Computed values

the aqueous conversion of [CuBr2(H2O)3] (square pyramidal, doublet) to [CuBr2(H2O)2] (square planar, doublet) (liquid water as the balancing species) was studied in LC-ωPBE-D3(BJ)/SMD//B3LYP-D4 with no outer waters (remark: not checked against measurements), where its standard Gibbs free energy change at 25 °C equals -3.6 kJ/mol.